We ran r²SCAN on r²SCAN+rVV10 geometries on a C atom (in C4H9O; bonded to 3 H and C; one of 3 alike) of the adsorbed product of the step OH* + tBuOH → OtBu* + H2O on hydroxylated anatase TiO2(001), with 4.7 terminal OH per nm² (coverage 0.78 per nm²) (remark: the real surface's full reconstruction is left out; the product may have lower forms) and found that its Bader atomic charge q(C) in the electronic ground state is -0.03 e, its final-state Bader charge of C, including the core-hole charge is -1.13 e, its Bader electron gain ΔN of the adsorbate in response to core ionization (overestimates the transferred charge) is 0.16 and its highest minus lowest initial-state C 1s core-level shift (CLS) among like atoms is 0.13 eV.

When BH2OC(CH3)(CHC(CH3)(O))(ads) on Rh(100) is calculated with rev-vdW-DF2 (remark: a lower, chelated state may have been missed; some starts fell apart, so it may be short-lived), the ΔE_ZPE,ads is -0.16 eV, the q_Bader(ads) is -0.48 e, the ΔWF on adsorption, 1.16 nm² per adsorbate is -0.64 eV and the wavenumber of the stiffest harmonic adsorbate mode is 3051 cm⁻¹.

We ran LAK on r²SCAN geometries on an O atom (bonded to 2 In and 2 Zn; 3.50 Å from the defect) at interstitial H (charge -1; as a hydroxyl; nearest metals Zn at 2.3 Å, Zn at 2.4 Å, In at 2.8 Å, Zn at 3.0 Å and In at 3.0 Å) in amorphous In-Zn mixed oxide with a molar In-to-Zn ratio of 1:2 (remark: such values missed their lab check; a learned potential made the glass; it may ionize in a larger cell; metals trap two of the electrons, and in HSE06 such forms are almost never as stable as charge +1; the sign means little, as η is near 1) and found that its C_Q(¹⁷O) is 2.19 MHz.

When the reaction HF(g) → HF(surface, split or whole) on GaN(0001) after 5.7 HF per nm² adsorb on a surface having three Ga–NH2 and one Ga–NH3 per four top-layer Ga atoms (simulation cell with a 1.05 nm² cross-section parallel to the surface) is calculated with RPA@PBEsol//r²SCAN+rVV10 (remark: not checked against measurements; the polar slab has an unscreened field), the avg. reaction energy, zero to current coverage is -1.27 eV.

We ran HISS on C_i near the SiO2/4H-SiC interface, polar (0001) and (000-1) faces (2.1 Å into the amorphous SiO2 from interface 1, the Si face, (0001), of 4H-SiC against SiO2, bonded to 1 O at charge +2, bonded to 1 H + 1 O + 1 Si at charge -1) (remark: one site in one model; its rebonding leaves an atom further out short of a bond; the defect moves or rebonds away from this site; its depth differs with its charge; the same calculation in HSE06 missed its lab check) and found that its ε(+2/0) − E_VBM, 4H-SiC is 1.25 eV.

We ran DFT (r2SCAN) on an In atom (bonded to 5 O; 3.15 Å from the defect) at interstitial H (charge +1; as a hydroxyl; nearest metals In at 2.6 Å, In at 2.7 Å, In at 2.7 Å, Zn at 2.9 Å and Ga at 2.9 Å) in amorphous multicomponent oxide with In, Ga and Zn cations in a mole ratio of 5:1:6 (remark: not checked against measurements; a learned potential made the glass; includes a lasting rearrangement of the glass; without the cell's charged background, about 0.2 eV higher per unit of positive charge; with the core hole its sign may differ) and found that its ΔE_B(In 1s, initial state) with respect to the pristine-film In average is -0.07 eV and its initial-state In 1s core-level binding energy shift relative to the same atom in the defect-free structure is -0.18 eV.

When hafnium nitride [Fm-3m] (under [110] uniaxial tensile stress) is calculated with DFT (r2SCAN) (remark: past the first instability in r2SCAN), the lateral strain ε_lat parallel to [001] at 20% axial extension is -3.4 %, the lateral strain ε_lat parallel to [001] at 22.5% axial extension is -3.7 %, the lateral strain ε_lat parallel to [001] at 25% axial extension is -4.2 %, the lateral strain ε_lat parallel to [001] at 27.5% axial extension is -4.6 %, the lateral strain ε_lat parallel to [001] at 30% axial extension is -5.0 % and the lateral strain ε_lat parallel to [001] at 32.5% axial extension is -5.3 %.

We ran r²SCAN+rVV10 on the reaction Cr(CO)6 → Cr(CO)5* + CO (neutral ligand's displacement) on hydroxylated α-cristobalite SiO2(101) with 4.9 single silanols per nm² (cell cross-section 1.63 nm² parallel to the surface) (remark: not checked against measurements) and found that its forward reaction barrier from the adsorbed state is 1.68 eV, its apparent activation energy (TS relative to the separated reactants) is 1.14 eV, its activation energy of the reverse reaction starting from the adsorbed products is 0.59 eV and its overall reaction barrier, maximum energy rise from any state to a subsequent state, including product desorption is 1.68 eV.

When a lone HF molecule on free-standing 2D h-BN with a tetravacancy of one N and its three neighbours, the pore rim of 6 atoms each carrying one H is calculated with RPBE-D3(0) on r²SCAN+rVV10 geometries (remark: r2SCAN+rVV10 missed its lab check on the few such cases measured; partly strain, at r2SCAN+rVV10's lattice constant), the energy at the translocation transition state relative to the isolated gas species and membrane is 0.193 eV and the ΔE‡ for passage through the sheet from the physisorption well is 0.52 eV.

We ran DFT (r2SCAN) on O at a vacancy trap on the Si sublattice of nickel monosilicide [Pnma] (O coordinated by 1 Si and 3 Ni) and found that its lowest of the three local vibrational mode energies of O (host atoms fixed) is 37 meV, its ħω_2 of O in the frozen host (ω_1 ≤ ω_2 ≤ ω_3) is 57 meV and its highest vibrational mode energy ħω of O (host atoms fixed) is 63 meV.

When gaseous ScH(tBu)2 (name: bis(tert-butyl)hydridoscandium) is calculated with ωB97X-D3(BJ), the scandium–hydrogen distance (centre to ligand) is 1.871 Å, the shortest center-to-ligand Sc-C distance is 2.133 Å, the maximum Sc–C distance (central atom to ligand) is 2.156 Å, the angle C-Sc-C is 119 degrees, the smallest C–Sc–H valence angle is 119 degrees and the max. bond angle C-Sc-H is 122 degrees.

We ran r²SCAN+rVV10//rev-vdW-DF2 on the reaction H2* + I* → HI* + H* on Al-terminated D023-ZrAl3(110) (remark: not checked against measurements) and found that its energy change of the surface reaction, each species adsorbed on its own is 1.44 eV.

When silicon-site vanadium paired with a carbon vacancy in 4H-silicon carbide [P6_3mc] (4H polytype, charge -2, spin 1/2, on the hexagonal site of C and the quasi-cubic site of Si, about Cs symmetry, nucleus: C with 3 Si at 1.84 to 1.85 Å and 1 V at 2.12 Å, 2.12 Å from the atom with the most spin, mean of 2 alike) is calculated with hybrid DFT (HSE06), the ¹³C isotropic hyperfine parameter a_iso is -12.2 MHz, the dipolar ¹³C hyperfine coupling constant T (A∥ = a_iso + 2T) is 1.14 MHz, the net unpaired spin inside the atomic Voronoi polyhedron is 0.002 electrons, the s contribution to the site's PAW-sphere spin magnetisation is -0.002 electrons and the p-projected spin magnetization within the atom's PAW sphere is -0.007 electrons.

We ran RPBE//rev-vdW-DF2 on the surface step CHCHCHC* → CHCHC* + CH* on aluminum/copper-terminated θ-CuAl2(101) and found that its transition-state energy relative to the adsorbed reactant is 1.58 eV.

We ran B3LYP-D4/C-PCM on the first intermediate in the aqueous cleavage of the Si-O bond of SiF3-OHf(OH)3 (a cluster model of a silicate of Hf) by OH⁻ (3 further explicit waters, etchant at 1 mol/L, associative path; at this point: adduct) and found that its length of the Si–O bond to the leaving group is 1.621 Å.

We ran optB86b-vdW on r²SCAN geometries on indium hopping between interstitial positions in Ta4N3 [I4/mmm] (ordered-vacancy NaCl-type structure) (remark: not checked against measurements) and found that its E_m in the (001) plane is 3.44 eV, its upper bound on the barrier to 3D long-range migration, E_m is 3.78 eV and its formation energy of the highest transition state for In migration, referenced to bulk In is 11.87 eV.

We ran DFT (r2SCAN) on a Ga atom (bonded to 4 O; 3.96 Å from the defect) at an O vacancy holding one H (charge -1; as H on metal; the missing O was bonded to 3 In and 1 Ga; nearest metals Ga at 2.0 Å, In at 2.3 Å, In at 2.3 Å, In at 2.4 Å and Ga at 2.8 Å) in amorphous multicomponent oxide with In, Ga and Zn cations in a mole ratio of 2:3:1 (remark: such values missed their lab check; a learned potential made the glass; it may ionize in a larger cell; metals trap two of the electrons, and in HSE06 such forms are almost never as stable as charge +1; includes a lasting rearrangement of the glass) and found that its ⁷¹Ga quadrupole coupling C_Q (eQV_zz/h) is 18.4 MHz and its quadrupolar asymmetry parameter η_Q is 0.62.

When a shorted capacitor of tetragonal (P4mm) BaTiO3 (001) between Pt(001) electrodes (17 cation planes thick, ending in BaO, at -3% biaxial strain, fcc Pt strained to fit the film, abrupt single-domain model) is calculated with PBEsol on r²SCAN+rVV10 geometries (remark: the same calculation in r2SCAN+rVV10 missed its lab check; includes any change in the interface's bonding), the Φ_n(P away from electrode) − Φ_n(P toward electrode) is -0.29 eV.

When an In atom (bonded to 6 O; 3.83 Å from the defect) at an O vacancy with one H 2.3 Å away (charge -1; as H on metal; the missing O was bonded to 1 In and 3 Zn; the metals nearest to the vacant site are In at 1.5 Å, Zn at 1.7 Å, Zn at 1.9 Å, Zn at 2.4 Å and Zn at 3.4 Å) in amorphous In-Zn mixed oxide with a molar In-to-Zn ratio of 1:1 is calculated with DFT (r2SCAN) (remark: such values missed their lab check, which had only other elements; a learned potential made the glass; it may ionize in a larger cell; metals trap two of the electrons, and in HSE06 such forms are almost never as stable as charge +1), the quadrupole coupling constant C_Q of ¹¹⁵In is 192 MHz and the quadrupolar asymmetry parameter η_Q is 0.66.

We ran hybrid DFT (HSE06) on the Pd_Hf defect in baddeleyite-type hafnium oxide (charge +2, spin 1, about C1 symmetry, nucleus: Hf with 7 O at 2.02 to 2.29 Å, 2.29 Å from the atom with the most spin) (remark: hardly checked against measurements for such a metal; the isotropic part lacks core polarization) and found that its ¹⁷⁷Hf Fermi contact hyperfine interaction is -14.1 MHz and its axial part (A∥ − A_iso)/2 of the ¹⁷⁷Hf hyperfine tensor is -0.46 MHz.

We ran hybrid DFT (HSE06) on a near-interface Ge vacancy in SiO2/Si0.75Ge0.25(110) (Si0.75Ge0.25 pseudomorphic to Si) (z = 4.8 Å into Si0.75Ge0.25, with z = 0 at interface 1, site surrounded by 1 Ge and 3 Si nearest neighbours) (remark: one site in one model; the carrier is trapped on other atoms nearby; this method missed its lab check) and found that its 73Ge isotropic hyperfine interaction at the main spin-bearing atom, charge state -1 is -118.2 MHz.

We ran DFT (r2SCAN) on an In atom (with a share of the trapped electrons; neighbours O at 2.12, 2.15, 2.17 and 2.33 Å; nearest metal In at 2.86 Å; 2.04 Å from the defect) at an O vacancy (charge 0; the missing O was bonded to 3 In and 1 Zn; nearest metals In at 1.8 Å, In at 2.0 Å, Zn at 2.5 Å, In at 2.7 Å and In at 3.5 Å) in amorphous In-Zn mixed oxide with a molar In-to-Zn ratio of 1:3 (remark: a learned potential made the glass; it may ionize in a larger cell) and found that its additional s electron count in the atom's sphere compared with its defect-free value is 0.06.

We ran r²SCAN+rVV10 on monoclinic (P21/c) Hf0.5Zr0.5O2 with Sr on 3.12% of the cation sites, compensating vacancies on 1.56% of the O sites and uncompensated vacancies on 3.12% of the O sites (stress-free, one quasi-random Zr16Hf15SrO61 cell) (remark: not checked against measurements) and found that its mean static relative permittivity at constant strain is 19.0, its direction-averaged optical permittivity is 5.24, its smallest principal component of the clamped static dielectric tensor is 15.6, its middle eigenvalue of the static dielectric tensor at fixed strain is 19.9 and its largest principal static relative permittivity ε^S is 21.5.

We ran HSE06 on r²SCAN geometries on an In atom (bonded to 7 O; to 6 O without the defect; 3.78 Å from the defect) at interstitial H (charge -1; as a hydroxyl; nearest metals Ga at 2.4 Å, In at 2.4 Å, In at 2.5 Å, In at 2.7 Å and In at 3.5 Å) in amorphous In-Ga mixed oxide with a molar In-to-Ga ratio of 3:1 (remark: such values missed their lab check, which had only other elements; a learned potential made the glass; metals trap two of the electrons, and in HSE06 such forms are almost never as stable as charge +1; includes a lasting rearrangement of the glass) and found that its quadrupole coupling constant C_Q of ¹¹⁵In is 202 MHz.